{"compound": "γ-Na2BeF4", "method": "r²SCAN0", "magnetic moment [Bohr magnetons per atom]": 0.00}
{"compound": "CsRbTeS2", "space_group": "Pmn2_1", "method": "r²SCAN+rVV10", "magnetic moment [Bohr magnetons per atom]": 0.00}
{"compound": "ZrSnTe", "space_group": "P4/nmm", "method": "r2SCAN", "magnetic moment [Bohr magnetons per atom]": 0.00}
{"compound": "CrVO4-type InPO4", "space_group": "Cmcm", "method": "HSE06", "magnetic moment [Bohr magnetons per atom]": 0.00}